At the r2SCAN level, a neutral Sb monovacancy (V_{Sb}) in PbSb2O6-type calcium metaantimonate (P-31m) (Sb-rich) shows an energy of formation of 11.57 eV. At the r²SCAN+rVV10 level, a neutral P vacancy in Al2SbP (I-42d) (P-rich) shows an energy of formation of 4.15 eV. According to r2SCAN, a neutral Se monovacancy (V_{Se}) in Ca2CuFeO3Se (P4/nmm) (Se-rich) (remark: Another defect let the crystal relax to a form that is 2 meV per atom lower, so the crystal is unstable at 0 K, and these numbers are for the undistorted form) has an energy of formation of 2.73 eV. At the r2SCAN level, a neutral Cu monovacancy (V_{Cu}) in orthorhombic CZSiS (Cu-rich) shows an energy of formation of 0.52 eV. According to r2SCAN, a neutral Mn monovacancy (V_{Mn}) in Tc2MnBe16 (R3m) (Mn-rich) has an energy of formation of 1.42 eV. At the r²SCAN+U level, a neutral Ba monovacancy (V_{Ba}) in Ba2Ni7F18 (P-1) (Ba-rich) shows an energy of formation of 12.93 eV. At the r²SCAN+U level, a neutral Cr vacancy in Ba3Cr2O8 (C2) (Cr-rich) shows an energy of formation of 9.01 eV. At the r2SCAN level, a neutral O vacancy in CuGeO3 (R-3) (site 18f at 0.07 0.18 0.4, O-rich) shows an energy of formation of 3.43 eV. At the r2SCAN level, a neutral Sn monovacancy (V_{Sn}) in stannic sulfide (Fd-3m) (Sn-rich) shows an energy of formation of 3.74 eV. At the r2SCAN level, a neutral Bi vacancy in Bi10Mo3O24 (C2) (site 4c at 0.24 0.48 0.81, Bi-rich) shows an energy of formation of 4.62 eV. According to r2SCAN, a neutral Ge vacancy in zinc-blende GeSi (F-43m) (Ge-rich) (remark: ends as Si on Ge's site beside a vacancy of Si) has an energy of formation of 3.35 eV. According to r²SCAN+rVV10, a neutral Cd monovacancy (V_{Cd}) in ordered Hg0.5Cd0.5Te (R3m) (Cd-rich) has an energy of formation of 2.15 eV. At the r2SCAN level, a neutral Ca vacancy in Ca(PF6)F (P-1) (Ca-rich) shows an energy of formation of 14.24 eV. According to r2SCAN, a neutral Ge monovacancy (V_{Ge}) in Cr3GeN (P-421m) (Ge-rich) has an energy of formation of 1.57 eV. At the r2SCAN level, a neutral Ba vacancy in Ba3MgNb2O9 (P-3m1) (site 2d at 1/3 2/3 0.33, Ba-rich) shows an energy of formation of 9.69 eV. According to r²SCAN+U, a neutral Mg vacancy in Mg3VO4 (Cmmm) (site 4f at 0.25 0.25 0.5, Mg-rich) has an energy of formation of 2.82 eV. At the r2SCAN level, a neutral Sc monovacancy (V_{Sc}) in ScB4 (P4/mbm) (Sc-rich) shows an energy of formation of 4.01 eV. At the r²SCAN+U level, a neutral vanadium monovacancy (v_{V}) in V6O11 (P-1) (site 2i at 0.19 0.8 0.06, V-rich) shows an energy of formation of 4.18 eV. At the r²SCAN+U level, a neutral Fe monovacancy (V_{Fe}) in Bi5Fe2O12 (C2/m) (Fe-rich) (remark: Another defect let the crystal relax to a form that is 2 meV per atom lower, so the crystal is unstable at 0 K) shows an energy of formation of 5.74 eV. According to r2SCAN, a neutral Y monovacancy (V_{Y}) in LaY3O6 (C2) (site 4c at 0.25 0.03 0.53, Y-rich) has an energy of formation of 13.03 eV. According to r2SCAN, a neutral Si vacancy in V5Si (Cmmm) (Si-rich) has an energy of formation of 3.92 eV. According to r2SCAN, a neutral Ni monovacancy (V_{Ni}) in TiNiAs (Pnma) (Ni-rich) has an energy of formation of 0.46 eV. According to r2SCAN, a neutral Ni vacancy in Y2NiPt3Si4 (P-4m2) (Ni-rich) has an energy of formation of 1.08 eV. According to r2SCAN, a neutral Ca monovacancy (V_{Ca}) in CaTiN2 (Pmmn) (Ca-rich) has an energy of formation of 5.86 eV.